DFT results

According to PET-OMAD-S (machine-learned potential), Li on the Sn site (Li_{Sn}) in Nb₂TiSnS₈ in C2 (substituted fraction x = 1/4) (remark: doubtful: it includes the strain energy of another functional's geometry) has a ΔE_sub of -1.07 eV.
At the DFT (PBEsol) level, NiV₈ in I4/mmm (remark: without LO-TO splitting) shows a highest-frequency Γ mode without LO–TO splitting of 313 cm-1.
According to DFT (r2SCAN), Pb on the Ir site (Pb_{Ir}) in IrTaSi in Pnma (substituted fraction x = 1/8) has a density of states within about 0.4 eV of the Fermi energy of 0.401 states/eV per atom.
According to DFT (PBEsol), the (001) surface of RuN2 in Pnnm (4.0 Å film) has a WF of 3.83 eV.
At the MS0 level, Sn₅Hf₃B₄N₄ in Cm (remark: doubtful: it includes the strain energy of another functional's geometry) shows a ΔE_mix vs. Cmcm Hf₂BN and Cmcm Sn₂BN of 36.75 meV atom⁻¹.
At the DFT (PBEsol) level, the (101) surface of BaRuP in P4/nmm (11.2 Å film) shows a density of states within about 0.2 eV of the Fermi energy of 0.774 states/eV per atom.
According to DFT (r2SCAN), Au on the Si site (Au_{Si}) in B2 RuSi (substituted fraction x = 1/16) has a unit-cell parameter a of 2.931 Å, an average distance from the dopant site to its 8 nearest neighbors of 2.645 Å and a relative change in mean atomic volume of 1.783 %.
According to PBEsol+SOC, Co on the Nb site (Co_{Nb}) (3-fold site) in hexagonal perovskite Nb₄Ba₅O₁₅ (substituted fraction x = 1/4) has a total magnetic moment per cell of 2.002 μB, a maximum local spin moment of 1.116 μB and a maximum on-site orbital magnetic moment (absolute value) of 0.011 μB.
According to DFT (r2SCAN), Nb on the Zr site (Nb_{Zr}) (8-fold site) in Pt₃Zr₅ in P6₃/mcm (substituted fraction x = 1/20) has a unit-cell parameter a of 8.266 Å, a lattice constant c of 5.350 Å, an average distance from the dopant site to its 8 nearest neighbors of 2.801 Å and a relative change in mean atomic volume of -0.584 %.
At the DFT (r2SCAN) level, Sb on the Se site (Sb_{Se}) (next to 3 Ta) in a sheet of MoTaSe₄ (substituted fraction x = 1/24) shows a ΔE_sub of 2.48 eV.
At the DFT (r2SCAN) level, a neutral O interstitial in Al2NP in Pmn21 (32-atom cell) shows a max. displacement of host atoms of 0.464 Å.
At the DFT (r2SCAN) level, the (010) surface plane of SnZnBa₂ in P2₁/m (12.0 Å thin film) (remark: doubtful: the gap is so narrow that the bands may be crossed or inverted) shows a computed direct band gap of 0.168 eV.
At the DFT (PBEsol) level, Cl on the Se site (Cl_{Se}) in SnAuScS₂Se in Cmcm (substituted fraction x = 1/6) shows a computed E_gap (HOMO-LUMO) of 0.000 eV and a computed largest energy gap near the Fermi level of 0.207 eV.
According to HISS, Zr on the Y site (Zr_{Y}) in InYGeS₄ in P2₁ (substituted fraction x = 1/4) has a computed E_gap (HOMO-LUMO) of 1.357 eV, a total magnetic moment per cell of 1 μB and a maximum local spin moment of 0.606 μB.
According to DFT-LDA, Ti2BiSb in P21 has a density of states within about 0.4 eV of the Fermi energy of 0.708 states/eV per atom.
According to DFT-LDA, CoFeSc₄Si₂Ge₂ in Cm (remark: doubtful: it includes the strain energy of another functional's geometry) has a ΔH_f of -0.90 eV per atom.